{"formula": "Al3N2As", "sg": "P3m1, trigonal", "xc": "AM05", "cell volume per atom [Å^3/atom]": 13.7}
{"formula": "In2Ga3AlAs6", "sg": "P3m1, trigonal", "xc": "DFT (r2SCAN)", "remark": "doubtful", "lattice thermal conductivity κ_L along c at room temperature [W/(m K)]": 12.05}
{"formula": "Al2NP", "sg": "Pmc21", "case": "at 12 GPa", "xc": "DFT (r2SCAN)", "cell volume per atom [Å^3/atom]": 13.6}
{"formula": "K2LiAlH6", "sg": "Fm-3m", "xc": "M06-2X", "computed lowest direct bandgap [eV]": 6.461}
{"formula": "tetragonal perovskite SrHfO3", "xc": "DFT-PBEsol", "remark": "doubtful: two programs disagree under PBEsol", "static ε_r": 39.5, "experiment": "SrHfO3 (Pnma): static permittivity = 28 (single crystal)"}
{"formula": "ZnCd2Al3Bi3Te3", "sg": "Cm", "xc": "DFT (r2SCAN)", "unit-cell parameter a [Å]": 7.804, "cell length b [Å]": 13.53, "lattice parameter c [Å]": 7.827, "theoretical density [g/cc]": 5.885, "mean distance to the closest neighbouring atom [Å]": 2.717, "conventional unit cell angle β [degrees]": 109.4}
{"formula": "BaLuB2O6", "sg": "R-3, rhombohedral", "xc": "DFT-PBEsol", "N(E) within ~0.2 eV of E_F [states/eV per atom]": 0.777, "arithmetic mean of the Voigt and Reuss shear moduli [GPa]": 29.32, "Hill Young's modulus E_H [GPa]": 78.36, "C11 [GPa]": 164.7, "C12 [GPa]": 65.70, "C13 [GPa]": 60.94}
{"formula": "Cr2MoMn", "sg": "R-3m", "xc": "MACE-MPA-0 (machine-learned potential)", "cell volume per atom [Å^3/atom]": 13.0}